Computed values

Task: estimate the r2SCAN+SOC result for bcc Sb (under 4 GPa).
Answer: density of states within about 0.2 eV of the Fermi level 0.560 states/eV per atom and mean Fermi velocity 15.22 10⁵ m/s

Task: estimate the BEEF-vdW result for Zr4PtCu (space group #97) ((100) biaxial strain, ε = -2%).
Answer: density of states within about 0.2 eV of the Fermi level 1.127 states/eV per atom, energy relative to the unstrained cell 7.314 meV/atom and mean in-plane stress, positive in tension -2.918 GPa

Task: estimate the DFT-PBEsol result for Hf4PtPd (space group #123) ((001) biaxial strain, ε = +1.5%).
Answer: density of states within about 0.2 eV of the Fermi level 0.512 states/eV per atom, energy relative to the unstrained cell 5.003 meV/atom and mean in-plane stress, positive in tension 3.076 GPa

Task: estimate the TM result for Pd3Sn (space group #225).
Answer: density of states within about 0.2 eV of the Fermi level 0.420 states/eV per atom and mean Fermi velocity 8.347 10⁵ m/s